DFT results

According to r²SCAN, interstitial H in Li3Ca3Nd3Mg16Zn4 [R3m] (remark: in a cell of 29 atoms) has a binding energy for single-H insertion of 0.93 eV and a V(host + one H atom) − V(host) of 1.2 Å³.

According to GGA-PBEsol, orthorhombic yttrium molybdate [Pbcn, orthorhombic] has a compression modulus of 38 GPa.

According to r2SCAN+rVV10, indium monoselenide [P-3m1, trigonal] has a shear modulus of 15 GPa and an E-modulus of 39 GPa.

At the r²SCAN level, Y4AlSi3 [I4/mcm] shows a mean energy for a set of vacant lattice sites of 1.68 eV.

At the r²SCAN level, Fe24PoS47 [Pm, monoclinic] shows a total magnetic moment per atom of 0.00 μB per atom.

According to r²SCAN, Pu2Y [P6/mmm, hexagonal] (remark: with spin-orbit coupling) has an energy relative to competing phases of 64 meV per atom.

According to r2SCAN+rVV10, the (017) surface of Mn2N9Ni2Th5 [Immm, orthorhombic] has a vacuum work function of 3.39 eV.

At the r²SCAN level, Mg2NdP2 [P-3m1, trigonal] shows a particle elongation (Gibbs–Wulff construction) of 1, a degree of flatness of the equilibrium particle shape of 1.1, a dominant facet family's share of the equilibrium crystal shape (ECS) area of 55 %, a mean specific surface energy of the Wulff polyhedron of 0.79 J/m^2, a formation energy of a 5-nanometer particle of -0.972 eV/atom and a sphericity Ψ of the equilibrium particle shape of 0.90.

At the r2SCANh level, Bi7O48PdPtSc7Sr16 [P-1, triclinic] shows a total magnetic moment per atom of 0.00 μB per atom.

At the r²SCAN level, Al3CHf5 [P63/mcm, hexagonal] shows a compression modulus of 124 GPa.

At the r²SCAN level, the (110) surface of Br3SbSr3 [I4132, cubic] shows a surface energy γ of 0.30 J/m^2.

At the r²SCAN level, the (20-29) surface of B2N8Nb9 [P-6m2, hexagonal] shows a surface energy γ of 2.81 J/m^2.